Within r2SCAN molecular dynamics, the recoil ejection of AlF from the surface of (100)-oriented aluminum with 0.8 × 10¹⁴ fluorine atoms/cm² added to its bare surface (collective kick of the AlF unit (shared ligands in) along the surface normal, outward, 8 Al–Al and 1 F–Al bonds to the surface, Al at −1.16 Å relative to the highest atom, 1.27 nm² cell, 0 K, one 3.124 eV trajectory) is found to have an AlF kinetic energy perpendicular to the surface at 15.23 fs of 2.62 eV, an AlF kinetic energy perpendicular to the surface at 30.71 fs of 2.10 eV, an AlF kinetic energy perpendicular to the surface at 48.32 fs of 1.74 eV, an AlF kinetic energy perpendicular to the surface at 68.95 fs of 1.32 eV, an AlF kinetic energy perpendicular to the surface at 90.76 fs of 0.92 eV and an AlF kinetic energy perpendicular to the surface at 121.82 fs of 0.51 eV.